Simulation summary

crystal & space group & case & theory & remark & Q (V_Ni mechanism, equilibrium, Ni-rich, from the most stable site) [eV] & equilibrium activation energy for diffusion by the Ni vacancy mechanism, relative to its most stable site (Si-rich limit) [eV] \\
\hline
cubic trinickel silicide & Pm-3m, cubic & Rh solute, rich limits from the elemental reference phases or the onset of spontaneous vacancy formation, neglecting secondary compound phases & PBEsol on r2SCAN geometries & the same calculation in r2SCAN missed its lab check; this route is in doubt & 2.83 & 2.12 \\